DFT results

PET-OMAD-S (machine-learned potential) predicts that InGa₄AlN₆ (P3m1, no. 156) has a Voigt–Reuss–Hill shear modulus of 88.94 GPa, a Hill-averaged Young's modulus of 227.3 GPa, an elastic stiffness coefficient c11 of 296.7 GPa, an elastic stiffness coefficient c12 of 116.3 GPa, an elastic stiffness coefficient c13 of 89.80 GPa and an elastic stiffness coefficient c33 of 349.3 GPa.